DFT results

Compound, Space group, Case, Method, Remark, Result
diamond cubic Si, "Fd-3m, No. 227", "platinum–oxygen defect pair (Pt_Si–O_i), charge +1, spin 1/2, about Cs symmetry, nucleus: Pt with 4 Si at 2.33 to 2.37 Å, part of the defect and with the most spin", PBEsol on HSE06 geometries, "transition-metal guests' couplings missed their lab check; probably depends on the cell's size; much of the isotropic part may be the PAW potential's error; the orbital term is left out, and may be large", A_iso(¹⁹⁵Pt) -102 MHz
an adlayer of Me-amd on Ni/Si-terminated NiSi(111), -, "1.54 nm² cell, Me-amd: N,N'-dimethylacetamidinate", rev-vdW-DF2, -, "work function Φ at 2.6 nm⁻² 3.44 eV; mean net charge per adsorbate from Bader analysis, coverage 2.6 per nm² -2.00 e; work function Φ at 3.2 nm⁻² 1.81 eV; mean net charge per adsorbate from Bader analysis, coverage 3.2 per nm² -0.91 e; work function Φ at 3.9 nm⁻² 1.71 eV; mean net charge per adsorbate from Bader analysis, coverage 3.9 per nm² -0.90 e"
"amorphous SiO2 bearing 4.1 OH per nm², with adsorbed SiHCl3", -, associative (non-dissociative) adsorption at 0.69 nm⁻², r2SCAN+rVV10, "one small patch, and a learned potential made the glass; the surface is metastable, as it has a lower form", "minimum H-bond length, surface O-H···Cl (H···acceptor distance) 2.56 angstrom; largest adsorption-induced change in Si-Cl bond length 0.027 angstrom; largest adsorption-induced change in Si-H bond length -0.004 angstrom"
interstitial Na atom in amorphous SiOC with 9% C and no H, -, electron chemical potential at midgap, DD-PBE0 on r2SCAN geometries, not checked against measurements; the glass is a bond-switching model, equilibrium charge state 1 e
CH3CH2CHC on the Si/Ti-terminated C54 TiSi2(131) surface (a < b < c setting), -, -, optB88-vdW//rev-vdW-DF2, the same calculation in rev-vdW-DF2 missed its lab check, formation energy ΔE_f with respect to gaseous CH4 and H2 2.61 eV
amorphous SiOCN network in which 11% of the atoms are hydrogen (simulation cell Si40O40N18C10H14), -, "reaction Si-N + H2O → Si-OH + H-N of one molecule with one Si-N bond, at one 1.75 Å bond picked for a low product, with the attacked Si bonded to 2 O and 2 N, and the leaving N to 3 Si at angles of 125° and 126° to the bond, at the transition state", r2SCAN+rVV10, the glass is a bond-switching model, imaginary frequency (rest of the glass fixed) 971 1/cm; r(Si_attacked–N_leaving) 1.90 angstrom; distance between the attacked Si and the O of the molecule 1.99 angstrom; distance d(O–H) between the molecule's O and the H being transferred 1.29 angstrom; N···H distance (leaving atom to transferred atom) 1.24 angstrom
zircon-type HfSiO4, -, "nitrogen–vacancy defect pair (N_O–Vac_O), charge 0, spin 1/2, about Cs symmetry, nucleus: Si with 4 O at 1.63 to 1.65 Å, 5.5 Å from the atom with the most spin", PBEsol on HSE06 geometries, this charge is never the stable one, site spin magnetisation (Voronoi-cell integration) 0.003 electrons
orthorhombic Ca5Ir, "Pnma, No. 62", "after r2SCAN structural relaxation, unit cell with c < a < b", LAK, -, Fermi velocity averaged over the Fermi surface 3.82 ×10⁵ m/s
monoclinic HfO2, "P2_1/c, No. 14", "substitutional silicon impurity at the hafnium site, charge 0, atom: O with 1 Si at 1.64 Å and 2 Hf at 2.07 to 2.17 Å, 1.6 Å from the defect", r2SCAN ΔSCF, such values missed their lab check, ΔE_B(O 1s) relative to the same site in the perfect lattice 1.07 eV; ΔE_B(O 1s) relative to the perfect-crystal O site average 0.83 eV; initial-state contribution to the O 1s core-level shift relative to the same site in the perfect crystal 0.59 eV; final-state term of the O 1s CLS (referenced to the equivalent site in the defect-free bulk) 0.48 eV
HF attack on Si(OH)2F-CH2SiH3 (a cluster representing SiC or SiCO) in water leading to Si–C cleavage, -, "3 additional explicit water molecules, 1 M etchant, direct pathway without adduct formation", ωB97M-V/C-PCM//B3LYP-D4, this method missed its lab check; the change with temperature is unreliable, log10 of the per-bond transition state theory rate in s⁻¹ at 80 °C in 1 M etchant -12.7
"polar dissociation of gaseous InCl2(NiPr2) under electron impact (negative ion: InCl2⁻, positive ion: rearranged NiPr2⁺)", -, -, r2SCAN-D4//ωB97X-D3(BJ), not checked against measurements, thermodynamic energy threshold E_thr at 0 K 4.20 eV
amorphous InGaZnO4, -, "O atom (bonded to 3 In and 1 Zn at 2.08 to 2.24 Å), quenched structure 1, no defects", r2SCAN with semicore states, such values missed their lab check; a learned potential made the glass, ¹⁷O NMR quadrupolar coupling parameter C_Q -1.92 MHz